{"compound": "Zn3Hg3S4Se2", "space_group": "P1", "method": "PBEsol", "alloy formation enthalpy from the Cm parent compounds Hg₃S₂Se and Zn₃S₂Se [meV atom⁻¹]": 18.04}